Compound; Space group; Theory; Bulk modulus B0 [GPa]; observed
HfTa₃N₄; Pm3̄m, #221; r²SCAN; 334; -
Ti₄Pd₁₅Au; P4/mmm, #123; r²SCAN; 189; -
Th₃Sb₂As₂; I2₁3, #199; r2SCAN+rVV10; 94; -
YZn₁₂; I4/mmm, #139; r²SCAN; 95; -
ordered MgSn₀.₅Si₀.₅N₂; I4̄2m, #121; r²SCAN; 165; -
PdCd₂In; P6₃/mmc, #194; r²SCAN; 88; -
rock-salt niobium carbide; Fm3̄m, #225; r²SCAN; 313; bulk modulus 307 GPa (initial value from lattice parameter compression, shock-based marker pressure scale, high-pressure X-ray diffraction)
FeTiO₃ (iron(II) titanate); Cc, #9; r2SCAN+U; 178; FeTiO3 (ilmenite, R-3): bulk modulus 170 GPa
MgNi₄O₆; Cmcm, #63; r²SCAN; 197; -
MnSnO₄; I4₁md, #109; r²SCAN; 222; -
Sr₄PtCu₃; Pmm2, #25; PBEsol; 35; -
In₃Se₂; R3̄m, #166; r2SCAN+rVV10; 41; -